DFT results

Q: What does LDA give for CsCl-type FeAl ((001) in-plane biaxial strain of +0.8%)?
A: The total magnetic moment per atom is 0.4 Bohr magnetons per atom.

Q: What does GGA-PBEsol give for Cr1 F12 Hf1 Zr2 (No. 166) ((0001) in-plane biaxial strain of +1.2%)?
A: The total magnetic moment per atom is 0.2 Bohr magnetons per atom.